1. Br6 Ca1 Mg1 Tl2 (space group No. 148): r2SCAN+rVV10 electron effective mass in the ab plane 0.98 m₀, electron effective mass along the c axis 0.45 m₀
2. Cl1 K1 O3 (space group No. 62): r2SCAN meta-GGA electron effective mass along the c axis 2.1 m₀, electron effective mass along b 2.9 m₀, electron mass parallel to the a-axis 12 m₀
3. Cd1 In1 Sb1 Te1 (space group No. 160): r2SCAN+rVV10 electron effective mass in the ab plane 0.043 m₀, electron effective mass along the c axis 0.065 m₀
4. Ag1 Pt2 Se4 (space group No. 10): r2SCAN meta-GGA m_e* at 14° from c 0.30 m₀, m_e* perpendicular to that axis 0.20 m₀
5. CuP3O9 (space group Cc): r2SCAN meta-GGA m_e* at 17° from [101] 6.3 m₀, electron effective mass along b 7.0 m₀, m_e* at 6° from [10−1] 21 m₀
6. O14 P4 Tl1 V2 (space group No. 2): r2SCAN+U electron m* at 3° relative to the a axis 1.6 m₀, electron effective mass at 3° from the normal to the ac plane 18 m₀
7. Cu3 Mo4 O12 (space group No. 148): r2SCAN+U electron effective mass in the ab plane 0.66 m₀, electron effective mass along the c axis 0.41 m₀
8. Ba1 Ca1 Cu1 F6 (space group No. 74): r2SCAN meta-GGA electron effective mass along the c axis 48 m₀
9. N8 Sm5 Tb3 (space group No. 166): r2SCAN meta-GGA electron effective mass in the ab plane 0.15 m₀, electron effective mass along the c axis 0.16 m₀
10. As1 K1 Sn1 (space group No. 186): r2SCAN+rVV10 electron effective mass in the ab plane 0.11 m₀, electron effective mass along the c axis 0.17 m₀
11. C1 F1 N2 Y1 (space group No. 63): r2SCAN meta-GGA electron effective mass along b 0.44 m₀, electron mass parallel to the a-axis 0.73 m₀, electron effective mass along the c axis 0.76 m₀
12. alpha-C2H2O4: r2SCAN+rVV10 electron effective mass along the c axis 1.2 m₀, electron mass parallel to the a-axis 2.8 m₀, electron effective mass along b 3.1 m₀
13. F5 Sb1 V1 (space group No. 15): r2SCAN+U m_e* at 5° from c 1.8 m₀, electron effective mass along b 1.9 m₀, m_e* (5° from a*) 21 m₀
14. FeBAs2O6 (space group C2/c): r2SCAN+U+rVV10 m_e* at 3° from c 10 m₀, electron effective mass along b 27 m₀
15. Cu1 F4 Ni1 (space group No. 7): r2SCAN+U electron effective mass perpendicular to the bc plane 9.8 m₀, electron effective mass along b 11 m₀, electron effective mass along the c axis 17 m₀
16. Dy1 F5 Sr1 (space group No. 15): r2SCAN meta-GGA electron effective mass along b 0.75 m₀, electron effective mass perpendicular to the bc plane 0.77 m₀, electron effective mass along the c axis 1.0 m₀
17. F1 Lu1 O3 Se1 (space group No. 11): r2SCAN meta-GGA electron effective mass along b 1.3 m₀, m_e* at 26° from [101] 1.3 m₀, m_e* at 3° from [10−1] 3.9 m₀
18. Al5 S21 Y9 (space group No. 146): r2SCAN meta-GGA electron effective mass in the ab plane 4.0 m₀, electron effective mass along the c axis 0.93 m₀
19. KNbF6 (space group P42/mcm): r2SCAN meta-GGA electron effective mass in the ab plane 31 m₀
20. ScAl7N8 (space group Cm): r2SCAN meta-GGA electron effective mass along b 0.32 m₀, conduction-band effective mass normal to the (001) plane 0.32 m₀, electron mass parallel to the a-axis 0.33 m₀
21. C24H18N10O10 (space group P-1): r2SCAN+rVV10 m_e* at 2° from c 2.5 m₀, electron effective mass perpendicular to the bc plane 6.2 m₀, electron effective mass at 11° from the normal to the ac plane 13 m₀
22. F1 La1 Se1 (space group No. 187): r2SCAN meta-GGA electron effective mass in the ab plane 0.44 m₀, electron effective mass along the c axis 0.39 m₀
23. Cs3 Pa1 Te8 (space group No. 121): r2SCAN+rVV10 electron effective mass in the ab plane 10 m₀, electron effective mass along the c axis 7.7 m₀
24. O7 Sn2 Sr3 (space group No. 139): r2SCAN meta-GGA electron effective mass in the ab plane 0.31 m₀, electron effective mass along the c axis 0.48 m₀